Compound & Space group & Case & Theory & Remark & Result \\
\hline
GeSi3C3Sn & P3m1, no. 156 & (0001) biaxial strain ε_∥ = -1.5%, ordered-cell indexing & PBE & doubtful & density of electronic states g(E) within roughly 0.4 eV on either side of the Fermi level 0.178 states/eV per atom \\
TaZrB4 & P6/mmm, no. 191 & neutral O at an interstitial site (O_i), 24-atom supercell & LDA & - & density of electronic states g(E) within roughly 0.4 eV on either side of the Fermi level 0.210 states/eV per atom \\
cubic TiC & - & Mn-for-Ti substitution (Mn_Ti), substitution level 1/16 & r2SCAN & - & density of electronic states g(E) within roughly 0.4 eV on either side of the Fermi level 0.137 states/eV per atom; DOS spin polarization near E_F -0.51 %; net spin magnetic moment per cell 2.737 μB; largest atomic spin magnetic moment 2.481 μB \\
W4Nb & I4/mmm, no. 139 & neutral Nb vacancy defect (Vac_Nb), 25-atom supercell & r2SCAN & - & density of electronic states g(E) within roughly 0.4 eV on either side of the Fermi level 0.555 states/eV per atom \\
Mo3WTaP5 & P3m1, no. 156 & - & PBE & - & density of electronic states g(E) within roughly 0.4 eV on either side of the Fermi level 0.411 states/eV per atom \\
AgCuAl2 & Pmm2 & In substituting for Ag, 25% In & PBE & - & density of electronic states g(E) within roughly 0.4 eV on either side of the Fermi level 0.330 states/eV per atom \\
Ti3Co3Ge2Si & P3 & neutral Ge vacancy (next to 6 Co and 3 Ti), 27-atom cell & PBEsol & - & density of electronic states g(E) within roughly 0.4 eV on either side of the Fermi level 0.805 states/eV per atom \\
CoMoTi & Ima2, no. 46 & Pt-for-Co substitution (Pt_Co), substitution level 1/8 & PBEsol & - & density of electronic states g(E) within roughly 0.4 eV on either side of the Fermi level 1.058 states/eV per atom \\
Ti2GeSi3 & C2, no. 5 & neutral Ti vacancy defect (Vac_Ti) (next to 3 Ge and 7 Si), 36-atom supercell & r2SCAN & - & density of electronic states g(E) within roughly 0.4 eV on either side of the Fermi level 0.381 states/eV per atom \\
GeSi2C2Sn & P3m1, no. 156 & neutral Ge on the Si site (Ge_Si) (next to 4 C), 24-atom supercell & PBE & - & density of electronic states g(E) within roughly 0.4 eV on either side of the Fermi level 0.114 states/eV per atom \\
Ge6SiC & P3m1 & In substituting for Ge (site 3 of 6), 1 in 24 & PBE & - & density of electronic states g(E) within roughly 0.4 eV on either side of the Fermi level 0.143 states/eV per atom \\
Ge2SiC & P3m1 & - & PBE+D3(BJ) & - & density of electronic states g(E) within roughly 0.4 eV on either side of the Fermi level 0.192 states/eV per atom \\